r2SCAN+rVV10 predicts that the (001) surface plane of Sr₂PdSb₂ (strontium palladium antimonide) [C2/m] (outermost layer Sr, subsurface Sb) has an E_surf of 0.59 J m-2.
PBE0 predicts that a complex of substitutional scandium on the hafnium site and substitutional yttrium on the hafnium site (Sc_Hf–Y_Hf) in m-HfO₂ (remark: the host may rearrange around Sc_Hf–Y_Hf(+1); the host may rearrange around Sc_Hf(+1)) has an E_bind for Sc_Hf⁺ + Y_Hf⁰ ⇌ (Sc_Hf-Y_Hf)⁺ (energy released on pairing) of 1.26 eV.
r2SCAN meta-GGA gives the (0001) surface plane of NaPt₃B (sodium platinum boride) [P6/mmm] (outermost layer half a plane of Na, subsurface 3 Pt) a displacement of surface sodium atoms away from the middle of the slab of 0.32 Å.
r2SCAN meta-GGA gives the (110) surface plane of Dy-Au-In compound Dy₂Au₂In [P4/mbm] (outermost layer half a plane of In, subsurface Dy) an E_surf of 1.26 J m-2.
r2SCAN meta-GGA predicts that the (011) surface of MnRhGe [Ima2] (ending in 2 Rh over 2 Ge, Mn and Mn and, on the other side, ending in Ge over Mn2Rh2, Ge, 2 Rh, 2 Ge, Mn and Mn) has a surface energy averaged over both terminations of 1.83 J m-2 and an average tensile surface stress (τ11 + τ22)/2 of 2.3 N/m.
r2SCAN meta-GGA gives a complex of a substitutional boron impurity and a substitutional germanium impurity (B_C–Ge_C) in cubic diamond (C) an E_bind for B_C⁻ + Ge_C⁰ ⇌ (B_C-Ge_C)⁻ (energy released on pairing) of -0.94 eV.
PBE0 gives a complex of substitutional germanium on the silicon site and substitutional germanium on the silicon site (Ge_Si–Ge_Si) in β-Si₃N₄ an E_bind for Ge_Si⁰ + Ge_Si⁰ ⇌ (Ge_Si-Ge_Si)⁰ (energy released on pairing) of -0.05 eV and an E_bind for Ge_Si²⁻ + Ge_Si⁰ ⇌ (Ge_Si-Ge_Si)²⁻ (energy released on pairing) of 0.11 eV.
r2SCAN with HSE06 band edges predicts that Ge on Zr's site in ZrGeO4 [I41/a] (remark: further charges may be stable) has a (4+/0) transition level above the valence band of 0.97 eV, a (4+/0) transition level below the conduction band of 4.81 eV, a (0/2−) transition level above the valence band of 3.72 eV and a (0/2−) transition level below the conduction band of 2.05 eV.
r2SCAN with HSE06 band edges predicts that substitutional selenium on the phosphorus site (Se_P) in β-ZnP₂ [P2₁/c] (site 4e at 0.38 0.57 0.72) has a number of unpaired spins in charge state +1 of 0.00, a number of unpaired spins in charge state 0 of 1 and a number of unpaired spins in charge state -1 of 0.00.
r2SCAN with HSE06 band edges gives substitutional antimony on the germanium site (Sb_Ge) in BaGeSi₃O₉ [P6̄c2] a (+/−) transition level above the valence band of 4.48 eV and a (+/−) transition level below the conduction band of 1.52 eV.
r2SCAN+rVV10 with HSE06 band edges gives substitutional oxygen on the bromine site (O_Br) in CsNb₄Br₁₁ (cesium niobium bromide) [Pmma] (site 4j at 0.09 0.5 0.22) an emission linewidth at 300 K for hole capture by the -1 charge state of 0.31 eV.
r2SCAN+rVV10 predicts that the (114) surface plane of Mg₃CdTe₄ (magnesium cadmium telluride) [P4̄m2] (outermost layer Mg₃CdTe₄, subsurface Mg₃CdTe₄) has a displacement of surface tellurium atoms away from the middle of the slab of 0.20 Å, a displacement of surface magnesium atoms away from the middle of the slab of -0.52 Å and a displacement of surface cadmium atoms away from the middle of the slab of -0.58 Å.